Computed values

rev-vdW-DF2 predicts that the band of the bend of CH bonded to two C and Zr (the 6th highest in wavenumber of 6 such; 3 modes per cell) at the reacting site after the step O-SiMe3* + ZrCp(NMe2)3 → O-Zr(C5H5)(NMe2)2* + SiMe3(NMe2) (earlier: SiMe3(NMe2) binds at O-H and loses NMe2 as HNMe2) on α-cristobalite SiO2(101) slab bearing 4.9 single silanols (≡Si-OH) per square nanometer of surface (cell area 1.6 nm²) (remark: not checked against measurements; the product may have lower forms) has an IR intensity per cell with the field normal to the surface of 38 km/mol.